Computed values

PBEsol run on intermetallic Mg2Pd3Zn(110) surface (P4/mmm), t_film = 8.4 Å (remark: doubtful) finished: density of states N(E) averaged over approximately EF ± 0.2 eV = 0.381 states/eV per atom
r2SCAN+SOC run on potassium thallium chloride KTlCl2 (R3m), (11-20) slab, t_film = 4.3 Å finished: VBM depth below vacuum = 5.87 eV
optB88-vdW run on B1 ZnO, Na_Zn defect, on 1 of 27 sublattice sites (remark: doubtful: the moment doesn't fit the electron count, so bands are partly filled on this k-mesh) finished: theoretical largest Eg near the Fermi energy = 1.182 eV, theoretical HOMO-LUMO gap = 0.000 eV [lab value: undoped ZnO (P63mc): band gap 3.37 eV (300 K)]
PBEsol run on Nb4InSiC2 (P-6m2), Nb_i⁰ defect, simulation box of 32 atoms finished: density of states N(E) averaged over approximately EF ± 0.4 eV = 0.417 states/eV per atom
r2SCAN run on Sn2HgO2Cl2 (C2/m) finished: ΔEf = -1.05 eV per atom
r2SCAN run on LuScH2O2Se2 (Pm) finished: CBM effective mass = 1.36 m_e
r2SCAN run on hexagonal PdTe(10-10) surface, t_film = 10.8 Å finished: average nearest-neighbour interatomic distance = 2.757 Å, slab thickness between the outermost nuclei = 9.416 Å, shortest interatomic distance = 2.739 Å
MS0 run on Cu2NiZnTe4 (I-42m), Bi substituting for Te, 1 in 16 (remark: doubtful: it includes the strain energy of another functional's geometry) finished: energy of substitution = 0.97 eV
r2SCAN run on intermetallic Zn2Ga (I4/mmm), Zn_Ga⁰ defect, simulation box of 27 atoms finished: average outward displacement of the defect's nearest neighbors = -0.001 Å, largest host-atom relaxation distance = 0.068 Å
HSE06 run on BeAg2SnSe4 (I-4), (100) surface, 5.9 Å film finished: VBM depth below vacuum = 5.64 eV
PBEsol run on 2H delafossite CuAlO2, Ge_Cu defect, on 1 of 8 sublattice sites finished: energy of substitution = 0.57 eV
WC run on ordered ZnTe0.5Se0.5 (Pmc2_1) finished: ΔEf = -0.52 eV per atom